When an Al dopant on a Hf site next to a Ti dopant on a Hf site in HfO₄Zr (space group Pc) (polar orthorhombic phase, Hf and Zr in alternate (001) planes, charge -2, spin 1/2, about C1 symmetry, nucleus: Ti with 6 O at 1.98 to 2.19 Å, part of the defect and with the most spin) is calculated with HSE06, the net spin on the atom (in its Voronoi cell) is 0.902 electrons, the net s spin on the atom (in its PAW sphere) is 0.006 electrons, the net p spin on the atom (in its PAW sphere) is 0.006 electrons and the net d spin on the atom (in its PAW sphere) is 0.869 electrons.
When the aqueous equilibrium [Sc(H3SiO4)(H2O)5]²⁺ + H3SiO4⁻ ⇌ [Sc(H3SiO4)2(H2O)4]⁺ + H2O (ligand, in any protonation state: silicate) is calculated with PBE0-D3(BJ)/SMD//B3LYP-D4 with 12 explicit outer waters (remark: the same calculation in ωB97M-V/SMD missed its lab check; the method's mean absolute error on like measurements is 3.3 log units), the log10 of the binding constant at 25 °C is 7.8.
When an O atom (bonded to 2 In and 1 Zn; 3.40 Å from the defect) at an O vacancy holding one H (charge -1; as H on metal; the missing O was bonded to 2 In and 2 Zn; nearest metals Zn at 1.8 Å, Zn at 1.9 Å, In at 2.4 Å, In at 3.1 Å and Zn at 3.5 Å) in amorphous indium gallium zinc oxide with an atomic ratio of In:Ga:Zn = 2:1:3 is calculated with r²SCAN (remark: not checked against measurements; a learned potential made the glass; the structure isn't a minimum in HSE06; it may ionize in a larger cell; metals trap two of the electrons, and in HSE06 such forms are almost never as stable as charge +1; without the cell's charged background, about 0.2 eV higher per unit of positive charge; with the core hole its sign may differ), the initial-state O 1s binding-energy shift (relative to its element's mean in the defect-free film) is -0.49 eV and the initial-state O 1s binding-energy shift (relative to the same atom without the defect) is 0.05 eV.
When Co diffusion along the Σ13 (510)[001] symmetric tilt grain boundary in fcc Cu is calculated with RPBE (remark: the same calculation in r2SCAN missed its lab check), the energy of the substitutional Co above the most stable state of Co there is 0.00 eV, the energy of the pair of substitutional Co and a vacancy on Cu sites above the most stable state of Co there is 0.15 eV and the energy of the Co interstitial or interstitialcy above the most stable state of Co there is 0.12 eV.
When Ag interstitial in a-Al₂O₃ (Fermi level at mid-gap) is calculated with PBEsol on r2SCAN geometries (remark: not checked against measurements; a learned potential made the glass), the most stable charge state is 1 e.
When an O atom (bonded to 3 Ga; 2.37 Å from the defect) at an O vacancy holding one H (charge -1; as H on metal; the missing O was bonded to 3 Ga; nearest metals Ga at 1.5 Å, Ga at 1.7 Å, Ga at 2.0 Å, Ga at 3.1 Å and Ga at 3.3 Å) in amorphous Ga₂O₃ is calculated with LAK on r2SCAN geometries (remark: such values missed their lab check; a learned potential made the glass; metals trap two of the electrons), the quadrupole coupling C_Q of ¹⁷O is 5.52 MHz.
We ran PBEsol on the band of the symmetric Mo-Cl stretch of Cl bonded to Mo (mixed with the motion of the slab's own bonds; skeletal bend at Mo bonded to three Cl and two O; one mode per cell) at the reacting site after the step O-MoCl4* + H2O → O-MoCl3(OH)* + HCl (earlier: MoCl5 binds at O-H and loses Cl as HCl) on hydroxyl-covered (0001) face of alpha-Al₂O₃ with 15.3 bridged OH groups/nm² (1.4 nm² cell) (remark: not checked against measurements; the product may have lower forms; less sure, as it couples to atoms that were held) and found that its infrared intensity (per cell, field normal to the surface) is 5.9 km/mol.
We ran ωB97M-V//r2SCAN+rVV10 on N₂H₄ adsorbed at the bare (101̄0) facet of GaN (coverage 1.01 per nm², intact) (remark: not checked against measurements) and found that its adsorption energy (negative if bound) is -2.08 eV.
We ran DD-PBE0 on HSE06 geometries on In on Si's site next to Te on Si's site in diamond cubic Si (space group Fd-3m) (charge 0, spin 1/2, about C3v symmetry, nucleus: Si with 4 Si at 2.35 to 2.36 Å, 5.77 Å from the atom with the most spin, mean of 6 alike) (remark: the cell is far too small for this state) and found that its net spin on the atom (in its Voronoi cell) is 0.007 electrons.
We ran r2SCAN+rVV10//rev-vdW-DF2 on the elementary step CHCHC* → CHC* + CH* on the Al-terminated D0₂₃-ZrAl₃(110) slab (remark: not checked against measurements) and found that its reaction energy (each species adsorbed separately) is 0.48 eV.
We ran rev-vdW-DF2 on the surface reaction SiH₃CH₃* → SiH₂CH₃* + H* on CoSi (100), Co/Si-terminated, carrying 1.9 EtCp per nm² beforehand (1.56 nm² cell) (remark: not checked against measurements; it may split as it lands) and found that its reaction energy (each species adsorbed separately) is -0.34 eV.
When C on O's site next to Ti on Zr's site in monoclinic ZrO2 (space group P21/c) (charge +1, spin 1/2, on the O site with 3 Zr at a mean 2.09 Å, about C1 symmetry, nucleus: C with 1 O at 1.37 Å, 1 Ti at 1.97 Å and 2 Zr at 2.39 to 2.69 Å, part of the defect and with the most spin) is calculated with HSE06 (remark: this charge is never the stable one), the isotropic ¹³C hyperfine coupling a is 59.3 MHz, the axial ¹³C hyperfine coupling b (A∥ = a + 2b) is 52.9 MHz, the net spin on the atom (in its Voronoi cell) is 0.604 electrons, the net s spin on the atom (in its PAW sphere) is 0.019 electrons and the net p spin on the atom (in its PAW sphere) is 0.295 electrons.
When gaseous C2F5CH=CH2 (name: 3,3,4,4,4-pentafluoro-1-butene) is calculated with binary-encounter-Bethe (BEB) theory on G0W0 levels//ωB97X-D3(BJ) (remark: not checked against measurements), the total electron-impact ionization cross section at 100 eV is 13.2 Å², the total electron-impact ionization cross section at 200 eV is 11.8 Å², the total electron-impact ionization cross section at 500 eV is 7.64 Å² and the total electron-impact ionization cross section at 1000 eV is 4.83 Å².
We ran HSE06 ΔSCF on r2SCAN+rVV10 geometries on a Si atom (bonded to H and 3 Cl, and to N of the surface) of intact adsorbed SiHCl3 on bare (0001) face of beta-Si₃N₄ (coverage 0.67 per nm²) (remark: its lab check passed, but had no case like this; the surface is metastable, as it has a lower form; at best metastable, as a reacted form is lower; less sure, as electrons probably drifted into a level that the hole pulls down) and found that its core-level Si 2p3/2 binding energy (from the vacuum level of the adsorbate-free surface, calibrated to one measured line) is 109.62 eV and its core-level Si 2p3/2 binding-energy shift (relative to the substrate's own line) is 2.81 eV.
We ran HSE06 on r2SCAN+rVV10 geometries on (Li, Si)-codoped w-GaN with Li on 8.33% and Si on 16.7% of cation sites (stress-free, one quasi-random Ga36Si8Li4N48 cell, uniform polarization reversal through the layered hexagonal structure) and found that its calculated band gap (at the transition state) is 2.26 eV.
When the band of the O-H stretch of OH bonded to Si (2 modes per cell) at the reacting site after the step Ga-O-H* + HfCl4 → Ga-O-HfCl3* + HCl (earlier: GaMe3 binds at O-H and loses Me as CH4, then H2O replaces the grafted group's Me with OH, releasing CH4 (twice)) on OH-terminated α-cristobalite SiO₂(101) with 4.9 single Si-OH groups per nm² (1.6 nm² cell) is calculated with PBEsol (remark: such values missed their lab check in r2SCAN+rVV10; another conformer than in r2SCAN+rVV10; the product may have lower forms), the harmonic wavenumber (intensity-weighted mean) is 3614 cm-1.
We ran B2GP-PLYP-D3(BJ)//ωB97X-D3(BJ) on the gas-phase dissociative electron attachment e⁻ + Y(iPr-fmd)3 → Y(iPr-fmd)2⁻ + iPr-fmd (iPr-fmd: N,N'-diisopropylformamidinato) (remark: not checked against measurements; a ground state's spin is unsure) and found that its thermochemical threshold energy at 0 K is 5.69 eV.
When a Si atom (in SiH; bonded to H, and to 4 Ta of the surface) of reacted SiH2I2 (split into SiH (on Ta), H (on Ta) and 2 × I (on Ta)) on clean Ta(110) surface (coverage 0.81 per nm²) is calculated with RPBE ΔSCF on r2SCAN+rVV10 geometries (remark: its lab check passed, but had no case like this; other products may be lower), the core-level Si 2p3/2 binding energy (from the Fermi level, calibrated to one measured line) is 98.37 eV.
When one Se atom on substrate-free graphene with a hexagonal six-vacancy cluster and O_C substitutions at its 6 rim sites (where it lands) is calculated with r2SCAN+rVV10, the harmonic wavenumber of the guest with the sheet held still (highest mode) is 227 cm-1, the harmonic wavenumber of the guest with the sheet held still (2nd highest mode) is 116 cm-1 and the harmonic wavenumber of the guest with the sheet held still (3rd highest mode) is 115 cm-1.
When the surface reaction SiCl₃OCH(CH₃)₂* → CH₃CH(CH₃)O* + SiCl₃* on C54 TiSi₂(131) (Si/Ti termination, a < b < c setting) is calculated with r2SCAN+rVV10//rev-vdW-DF2 (remark: the same calculation in rev-vdW-DF2 missed its lab check; the path may rise further; a lower path, on which other bonds change too, may exist; only an estimate, as no saddle converged; further bonds break past the saddle), the activation barrier from the adsorbed reactant is 0.95 eV and the energy of the transition state relative to the gas-phase reactant is -0.32 eV.
We ran PBEsol on HSE06 geometries on the model's 6 O atoms bonded to one Hf and one Si in the amorphous SiO2 on the channel's upper face in a stack of HfO₂/SiO₂ on Si₀.₅Ge₀.₅(001) pseudomorphically strained to Si (remark: atoms' shifts narrowly missed their lab check; one small model of the interface; the alloy is an ordered stand-in) and found that its mean initial-state O 1s binding-energy shift (relative to the mean line inside the amorphous SiO2 on the channel's upper face) is -0.52 eV, its lowest initial-state O 1s binding-energy shift (relative to the mean line inside the amorphous SiO2 on the channel's upper face) is -0.96 eV and its highest initial-state O 1s binding-energy shift (relative to the mean line inside the amorphous SiO2 on the channel's upper face) is -0.15 eV.
When an O atom (neighbours Ga at 1.82 Å (which has 4 O), Ga at 2.01 Å (5 O), In at 2.16 Å (6 O), In at 2.20 Å (7 O)) in amorphous In-Ga-O with In:Ga = 1:1 (defect-free, quenched sample 8, 1 eV broadening, energy scale calibrated to ZnO's measured peak) is calculated with r2SCAN with a full core hole (remark: not checked against measurements; a learned potential made the glass), the peak cross-section of the O K-edge absorption (1st of 2 peaks) is 1.45 Mb and the peak cross-section of the O K-edge absorption (2nd of 2 peaks) is 0.76 Mb.
We ran optB88-vdW on rev-vdW-DF2 geometries on an ordered monolayer of the thiol C12H23F3S (R-SH → RS* + ½ H2, R = 12,12,12-trifluorododecyl) on uncoated RuAl(110) substrate (remark: not checked against measurements; r2SCAN+rVV10's magnetism here may be an artefact; a small difference, which magnifies errors) and found that its reaction energy per added molecule (on going from 3.19 to 3.99 per nm², negative if favourable) is -4.1 eV.
When the reaction 1/2 [ScI3]2(g) + 4 SiHCl3(g) → ScSi(s) + 3 SiCl3I(g) + 1/2 H2(g) + 3 HCl(g) is calculated with rev-vdW-DF2 (remark: this method missed its lab check, putting depositions too far uphill), the electronic reaction energy is 3.69 eV, the reaction free energy with each gas at 1 bar (200 °C) is 2.53 eV, the reaction free energy with each gas at 1 bar (300 °C) is 2.30 eV and the reaction free energy with each gas at 1 bar (400 °C) is 2.08 eV.
When an In atom (bonded to 5 O; 3.68 Å from the defect) at interstitial H (charge +1; as a hydroxyl; nearest metals In at 2.6 Å, Zn at 2.6 Å, In at 2.6 Å, In at 2.7 Å and In at 3.2 Å) in amorphous In-Zn-O with In:Zn = 1:1 is calculated with r²SCAN (remark: such values missed their lab check, which had only other elements; a learned potential made the glass), the quadrupole coupling C_Q of ¹¹⁵In is 285 MHz and the field-gradient asymmetry η is 0.31.
When Ni_In at the In core of the Lomer edge dislocation in InP (space group F4̄3m) (Burgers vector 1/2⟨110⟩, line along ⟨110⟩, glide plane (001), core structure: 5/7 ring, one defect per 16.7 Å of line) is calculated with HSE06 on r2SCAN geometries (remark: the same calculation in r2SCAN missed its lab check in Si; may be much too strong, as the cell's other dislocations add to the shear; includes the potential of a charged line, which depends on the cell; the crystal between the cell's cores is strongly sheared), the binding energy to the dislocation (positive if they attract, Fermi level at mid-gap, charge +1 at the core and -1 in the bulk) is 0.54 eV and the binding energy to the dislocation (positive if they attract, charge -1) is 0.22 eV.
When the reaction Mo(CH2CHCH2)Cp(CO)2* → Mo(CH2CHCH2)Cp(CO)* + CO* on Mo(321) precovered with 1.8 (Cp) per nm² (1.67 nm² cell) is calculated with harmonic transition-state theory on optB88-vdW//rev-vdW-DF2 (remark: the same calculation in rev-vdW-DF2 missed its lab check on clean surfaces' barriers; an adsorbate's ring lies on the surface, and has nearly left its metal; it may split as it lands; may be too fast, as any rise to the separated fragments isn't counted), the log10 of the forward rate constant in s⁻¹ (200 °C) is 8.6, the log10 of the forward rate constant in s⁻¹ (300 °C) is 9.4 and the log10 of the forward rate constant in s⁻¹ (400 °C) is 10.0.
We ran rev-vdW-DF2//r2SCAN+rVV10 on the reaction Ti(NH3)* + NH3(g) → Ti(NH3)2* at a top Ti atom (originally bonded to 4 O and 2 F) on fluorinated anatase TiO2(101), with 10.3 F per nm² (1.16 nm² cell) (remark: not checked against measurements; a state may be metastable) and found that its reaction energy of the ligand's uptake is -0.69 eV.
When a gain peak (mostly the O-H stretch of OH bonded to Hf) in the infrared difference spectrum (after less before, reacting groups only, field normal to the surface, 20 cm-1 line width) of the step O-H* + O-Hf(OH)3* → (O)2Hf(OH)2* + H2O (earlier: HfCl4 binds at O-H and loses Cl as HCl, then H2O replaces the grafted group's Cl with OH, releasing HCl (three times)) on hydroxylated monoclinic HfO₂(1̄11) slab carrying 2.3 bridging and 2.3 terminal OH groups per square nanometer (1.3 nm² cell) is calculated with r2SCAN+rVV10 (remark: such values missed their lab check in r2SCAN+rVV10; the product may have lower forms), the harmonic wavenumber is 3924 cm-1.
When GaPtSc (space group Pnma) ((011) top surface, current along [100], single crystal with fully diffuse surfaces) is calculated with r2SCAN + a Boltzmann size-effect model (remark: not checked against measurements; its bulk resistivity comes from a calculation that missed its lab check), the thin-film resistivity at 295 K (5 nm thick) is 29.1 μΩ cm, the thin-film resistivity at 295 K (10 nm thick) is 25.4 μΩ cm and the thin-film resistivity at 295 K (20 nm thick) is 23.6 μΩ cm.
We ran PBEsol on r2SCAN geometries on amorphous Ru₅₀Ti₅₀ with one Ti atom replaced by Be (mean over sites) (remark: not checked against measurements; a learned potential made the glass; only 1 site gave a value; sites were chosen for an easy hop of the host's atom) and found that its binding energy to a neighbouring Ti vacancy (positive if they attract) is 0.23 eV and its barrier to hop into a neighbouring Ti vacancy is 0.90 eV.
When the gas-phase ligand exchange IrHF5 + BH3 → IrH2F4 + BH2F is calculated with ωB97X-D3(BJ), the B-F distance (new bond in the second product) is 1.32 Å, the B-F Mayer bond order (new bond in the second product) is 1.21 and the Hirshfeld charge on the B in the second product is 0.26 e.